First-principles data

1. NbVSi [Pnma]: r²SCAN total magnetic moment per atom 0.00 μ_B/atom
2. Cs2 I9 Tl7 [#42]: GGA-PBE total magnetic moment per atom 0.00 μ_B/atom
3. NiRhSi2 [Pmn21]: r²SCAN total magnetic moment per atom 0.00 μ_B/atom
4. B7 H3 O9 [#146]: GGA-PBE total magnetic moment per atom 0.00 μ_B/atom
5. As2 In1 K2 Na1 [#72]: GGA-PBE total magnetic moment per atom 0.00 μ_B/atom
6. Li2MnSe2 [R-3m]: r2SCAN+rVV10 total magnetic moment per atom 0.00 μ_B/atom
7. Sc3IrC4 [C2/m]: GGA-PBE total magnetic moment per atom 0.00 μ_B/atom
8. Cd2 Ge1 Se4 [#31]: HSEsol total magnetic moment per atom 0.00 μ_B/atom